First-principles data

Formula; System; Theory; Result
third transition state in the aqueous cleavage of the Ge-N bond of GeF3-NH2 (a cluster model of the oxidised surface of a nitride of Ge) by HCl; "3 further explicit waters, etchant at 1 mol/L, its parts already together, associative path; at this point: Ge-O forms"; B3LYP-D4/C-PCM; "Ge-N distance (bond to the leaving group) 1.953 Å; magnitude of the imaginary frequency 99 cm-1; Ge-O distance (forming bond) 3.132 Å; angle between the forming bond and the bond to the leaving group 61 degrees"
fifth transition state in the aqueous cleavage of the Ge-N bond of GeF3-NHGe(OH)3 (a cluster model of the oxidised surface of a nitride of Ge) by HF; "3 further explicit waters, etchant at 1 mol/L, associative path; at this point: Ge-N breaks"; B3LYP-D4/C-PCM; "Ge-N distance (bond to the leaving group) 3.418 Å; magnitude of the imaginary frequency 54 cm-1"